{"formula": "amorphous gallium zinc oxide with an atomic Ga:Zn ratio of 2:1", "case": "O atom (bonded to 2 Ga and 1 Zn; 2.79 Å from the defect) at an O vacancy holding two H (charge 0; as two H on metals; the missing O was bonded to 3 Ga; nearest metals Ga at 1.6 Å, Ga at 2.2 Å, Ga at 3.1 Å, Zn at 3.2 Å and Ga at 3.3 Å)", "xc": "r2SCAN", "remark": "such values missed their lab check; a learned potential made the glass", "quadrupole coupling C_Q of ¹⁷O [MHz]": 4.85, "field-gradient asymmetry η": 0.11}
{"formula": "aqueous cleavage of the Si-C bond of Si(OH)3-C2H5 (a cluster model of a low-k film, as made or after a plasma) by F⁻", "case": "3 further explicit waters, etchant at 1 mol/L, associative path", "xc": "DLPNO-CCSD(T)/CBS//B3LYP-D4 plus ωB97M-V/SMD solvation", "remark": "this method missed its lab check", "Gibbs energy of the reactant complex relative to the separated reactants (25 °C) [kJ/mol]": 21.8, "Gibbs energy of the first transition state relative to the separated reactants (Si-F forms, 25 °C) [kJ/mol]": 60.6, "Gibbs energy of the intermediate relative to the separated reactants (adduct, 25 °C) [kJ/mol]": 52.4, "Gibbs energy of the second transition state relative to the separated reactants (Si-C breaks and H transfer, 25 °C) [kJ/mol]": 172.4, "Gibbs energy of the product complex relative to the separated reactants (25 °C) [kJ/mol]": -68.8}